DFT results

r2SCAN+D3(BJ) run on monoclinic B5P2AsBi2 in C2, monoclinic, 5 GPa finished: theoretical band gap = 1.1 eV
HSE06+D3(BJ) run on monoclinic Cd4SbAs3Br4 in Cm, monoclinic (remark: doubtful: it relaxed to a cell whose proportions differ from the given one's by over 8%) finished: theoretical band gap = 0.9 eV